DFT results

crystal; space group; case; method; computed band gap [eV]
Na2Ga2TeSe3; C2; -; AM05; 1.8
V2MoO8; Cmm2; +2% [001] uniaxial strain; LDA; 0.9